Computed values

## HgBe$_4$STe$_4$ in R3m, no. 160
DFT-HSE06 results
remark: doubtful
m$_e$*: 0.55 m_e

## LiCa$_2$AgBr$_6$ in R3, no. 146
DFT-PBEsol results
m$_e$*: 0.35 m_e

## Li$_3$AuCl$_4$ in R3m, no. 160
r2SCAN+SOC results
m$_e$*: 0.72 m_e

## MgCdSnSeS$_2$ in Cm, no. 8
mBEEF results
remark: doubtful
m$_e$*: 0.28 m_e

## ordered MgS$_{0.8}$Te$_{0.2}$ in R3m, no. 160
PBEsol+D3(BJ) results
m$_e$*: 0.24 m_e

## Ba$_2$RhTaO$_6$ in Fm$\bar{3}$m, no. 225
TASK results
remark: doubtful
m$_e$*: 0.41 m_e

## Pb2HfO4 in P42/mbc
N12 results
m$_e$*: 0.53 m_e

## LaInAl$_2$N$_4$ in I$\bar{4}$, no. 82
DFT-r2SCAN results
m$_e$*: 0.24 m_e